DFT results

Q: What does PET-OMat-S (machine-learned potential) give for Bi2SbS3 (P3m1) (remark: doubtful: it includes the strain energy of another functional's geometry)?
A: The ΔH$_{f}$ is -0.18 eV per atom.

Task: estimate the PBEsol result for tetragonal LaYGa$_{2}$O$_{6}$ (P4/mmm).
Answer: ΔH$_{f}$ -2.59 eV per atom

Q: What does PBEsol give for monoclinic ScGaSnO$_{5}$ (P2/m) (remark: doubtful: it includes the strain energy of another functional's geometry)?
A: The ΔH$_{f}$ is -2.36 eV per atom.

Q: What does PBEsol give for BaGeO3 (P212121)?
A: The ΔH$_{f}$ is -2.39 eV per atom.

Q: What does PBEsol give for tetragonal Mn$_{5}$Co$_{4}$Ni (P4/mmm)?
A: The ΔH$_{f}$ is 0.03 eV per atom.

Task: estimate the MACE-MPA-0 (machine-learned potential) result for monoclinic ScGaAl$_{2}$O$_{6}$ (Cm).
Answer: ΔH$_{f}$ -2.98 eV per atom

Task: estimate the rev-vdW-DF2 result for monoclinic ZnSn$_{2}$GeO$_{4}$ (Cm).
Answer: ΔH$_{f}$ -1.24 eV per atom

Q: What does PBE give for trigonal Hf$_{2}$GeSn (P3m1)?
A: The ΔH$_{f}$ is 0.29 eV per atom.